Crystal, Symmetry, Method, Result, measured
triclinic PbBa₂O₃, P-1, HSE06 hybrid DFT, Young's modulus calculated with HSE06 42 GPa; HSE06 shear modulus G 16 GPa; bulk modulus 30.9 GPa, -
SrLa2Y2O7, Cmc21, HSE06 hybrid DFT, Young's modulus calculated with HSE06 142 GPa; HSE06 shear modulus G 54 GPa; bulk modulus 122.4 GPa, -
pyrochlore Mn₂Y₂O₇, -, HSE06 hybrid DFT, Young's modulus calculated with HSE06 316 GPa; modulus of rigidity 126.1 GPa; Heyd–Scuseria–Ernzerhof (HSE06) bulk modulus B 213 GPa, -
LiNi3AlO5, Cm, HSE06 hybrid DFT, Young's modulus calculated with HSE06 286 GPa; HSE06 shear modulus G 115 GPa; Heyd–Scuseria–Ernzerhof (HSE06) bulk modulus B 188 GPa; acoustic impedance Z 43.62 MRayl, -
hexagonal Mn₃Zn₂O₈, P6₃mc, HSE06 hybrid DFT, Young's modulus calculated with HSE06 190 GPa; modulus of rigidity 72 GPa; bulk modulus 170 GPa; longitudinal wave velocity 7.08 km/s, -
corundum-type V2O3, R-3c, HSE06 hybrid DFT, Young's modulus calculated with HSE06 257 GPa; HSE06 shear modulus G 98 GPa; bulk modulus 226.8 GPa, "shear modulus = 81.2 GPa (α-Al2O3 type (trigonal), single crystal, 298 K, Hill average, ultrasonic pulse), bulk modulus = 167.82 GPa (α-Al2O3 type (trigonal), single crystal, 298 K, isothermal, Hill average, ultrasonic pulse)"
MnSc2O4, Fd-3m, HSE06 hybrid DFT, Young's modulus calculated with HSE06 187 GPa; HSE06 shear modulus G 72 GPa; bulk modulus 157.7 GPa, -
hexagonal V₃Zn₂O₈, P6₃mc, HSE06 hybrid DFT, Young's modulus calculated with HSE06 133 GPa; modulus of rigidity 49 GPa; bulk modulus 166 GPa; longitudinal wave velocity 6.81 km/s, -
rhombohedral Cs₆OCl₄, R-3c, HSE06 hybrid DFT, Young's modulus calculated with HSE06 16 GPa; HSE06 shear modulus G 6 GPa; Heyd–Scuseria–Ernzerhof (HSE06) bulk modulus B 11 GPa; specific Young's modulus 4.47 GPa cm³/g, -
orthorhombic HfCaO₃, -, HSE06 hybrid DFT, Young's modulus calculated with HSE06 254 GPa; HSE06 shear modulus G 102 GPa; Heyd–Scuseria–Ernzerhof (HSE06) bulk modulus B 168 GPa; acoustic impedance Z 45.96 MRayl, -